crystal, system, functional, remark, Hf 4f7/2 BE shift from the substrate signal [eV]
clean monoclinic HfO2(001) surface, "surface Hf atom (bonded to 4 O, and to 2 Cl of the adsorbate; 0.8 Å below the adsorbate-free surface's top heavy atom) beside intact adsorbed HfCl4, adsorbed at a surface density of 0.95 × 10¹⁴ per cm²", HSE06 ΔSCF on r2SCAN+rVV10 geometries, "its lab check passed, but had no case like this; the surface is metastable, as it has a lower form; partly dissociated, with a bond stretched by over 18%; a bond of the surface opens; less sure for a transition metal in a compound", 0.31